{"compound": "Sn5GeSi3C", "space_group": "Cm", "method": "HISS", "ΔH_mix relative to Sn5GeSi4 (Imm2) and Sn5GeC4 (Imm2) [meV atom⁻¹]": 62.97}